Task: estimate the PBEsol result for ordered Ba0.5Sr0.5FeN3 [Fm-3m, no. 225] (remark: without LO-TO splitting).
Answer: highest Γ-point phonon frequency 673 cm⁻¹

Task: estimate the PBEsol result for Rh2Al2Sn [P-3m1] (on the lattice of Rh2In2Sn).
Answer: DOS near E_F (about ±0.2 eV) 0.480 states/eV per atom

Task: estimate the r2SCAN+D3(BJ) result for V2MoPd [P4/nmm, no. 129].
Answer: formation energy per atom -0.2 eV atom⁻¹

Q: What does HSE06 give for LaRh2Ge2 [I4/mmm, no. 139]?
A: The DOS near E_F (about ±0.2 eV) is 0.327 states/eV per atom.

Task: estimate the HSE06 result for ordered Zn0.25Cd0.75As2 [P-3m1, no. 164].
Answer: DOS near E_F (about ±0.4 eV) 0.307 states/eV per atom, maximum zone-centre vibrational frequency of the computational cell 217.0 cm⁻¹ and energy of mixing ΔE_mix (reference states: CdAs2 and ZnAs2, both in space group P-3m1) 8.767 meV per atom

Task: estimate the TM result for AgAlB4 [P6/mmm, no. 191].
Answer: DOS near E_F (about ±0.2 eV) 0.143 states/eV per atom

Task: estimate the WC result for Pd5SnSi [P4/mmm, no. 123].
Answer: DOS near E_F (about ±0.2 eV) 0.144 states/eV per atom

Task: estimate the HSE06 result for Ru2GeO [R3m].
Answer: volume 13 A^3/atom

Task: estimate the r2SCAN result for ordered Sn0.5Ge0.5 [P63mc, no. 186] (uniaxially strained by -1% along [0001]).
Answer: DOS near E_F (about ±0.2 eV) 0.026 states/eV per atom, strain-induced change in total energy 1.220 meV per atom and uniaxial stress (tension positive) -1.219 GPa

Q: What does AM05 give for CaYAu2Ga4 [Amm2, no. 38]?
A: The calculated energy gap is 0.0 eV.

Task: estimate the PBEsol result for Zr4CuZn [P4/mmm, no. 123] (lattice parameters set to Ti4CuZn values).
Answer: calculated energy gap 0.0 eV

Q: What does r2SCAN give for Ta2V3 [Fmmm, no. 69] (external pressure of 12 GPa)?
A: The lowest zone-center optical phonon frequency (negative if imaginary) is 60.21 cm⁻¹.